Computed values

formula; symmetry; method; calculated E_g^dir − E_g (TASK) [eV]
LuNaO4Sn; Pnma, #62; TASK; 0.00